DFT results

compound	symmetry	case	method	remark	result	measured
tetragonal LaYAl2O6	I-42m	-1.5% uniaxial strain parallel to [001]	HSE06 hybrid DFT	-	computed Eg^dir 5.319 eV	-
In2GaN2As	P3m1	+2% uniaxial strain along [0001]	PBE+D3	-	V/N 18.4 Å³/atom	-
β-cadmium indium selenide	I-4	-	r2SCAN meta-GGA	-	theoretical density 5.309 g cm⁻³; mean NN distance 2.616 Å; unit cell dimension a 5.942 Å; lattice parameter c 11.65 Å; average distance from the Se site to its 3 nearest neighbors 2.628 Å	density 5.54 g/cm³ (β), a = 5.81, c = 11.62 Å (β)
orthorhombic PbVH8	Amm2	-	DFT (PBE)	not the ground state	magnetization M 0.29 μB per atom	-
monoclinic CoPt3Si4	Pm	-	DFT (PBE)	-	average distance from the Pt site to its 10 nearest neighbors 2.658 Å	-
cubic Ir4Ga3Si	Im-3m	-	PET-MAD-S 1.6 (machine-learned potential)	-	Voigt–Reuss–Hill shear modulus 23.20 GPa; Young's modulus E in the Hill approximation 67.05 GPa; C11 205.3 GPa; C12 203.2 GPa; C44 72.28 GPa; Poisson's ratio (Hill) 0.445	-
orthorhombic SnSi2O6	C222	-	DFT-LDA	-	formation energy per atom -2.57 eV atom⁻¹	-
TaNb2N3	P21/m	-	PET-OMat-S (machine-learned potential)	-	V/N 11.0 Å³/atom	-
rhombohedral Cd2In3GaO8	R-3m	+0.8% equibiaxial strain in (0001)	DFT (PBE)	-	unit cell dimension a 6.577 Å; lattice parameter c 15.54 Å; theoretical density 6.565 g cm⁻³; mean NN distance 2.130 Å; shortest center-to-vertex distance in the O coordination polyhedron 2.073 Å; distance from O to its farthest first-shell neighbor 2.243 Å	-
trigonal Pb3C2Ge	P3m1	at 6 gigapascals	r2SCAN meta-GGA	-	D(E) averaged from about 0.4 eV below to about 0.4 eV above EF 0.199 states/eV per atom	-
MoSTe	R3m	+1% uniaxial strain along [1-100]	r²SCAN+D3(BJ)	-	V/N 21.2 Å³/atom	-
NiTa5Sb9	P4/n	-	DFT (PBE)	-	highest spin moment of any atom 0.000 μB	-
CuIn3	R-3m	-	SevenNet-l3i5 (machine-learned potential)	-	formation energy per atom 0.07 eV atom⁻¹	-
Ti3Pt2CuAl6	Imm2	-	PET-OMAD-S (machine-learned potential)	-	Voigt–Reuss–Hill shear modulus 61.31 GPa; Young's modulus E in the Hill approximation 158.6 GPa; Poisson's ratio (Hill) 0.294; longitudinal sound velocity vl (polycrystalline) 5.442 km s⁻¹; shear sound speed (polycrystalline) 2.941 km s⁻¹; Debye characteristic temperature from elastic data 397.8 K	-
WC-type vanadium nitride	-	+3% uniaxial strain parallel to [1-100]	WC	-	computed energy gap 0.00 eV	unstrained VN (NaCl type, Fm-3m): band gap 0 eV (a metal, no gap)
tetragonal PbSn4Te5	I4/mmm	+1% equibiaxial strain in (100)	DFT (PBEsol)	-	strain-induced change in total energy 1.779 meV atom⁻¹; avg. in-plane stress (+ = tension) 0.894 GPa	-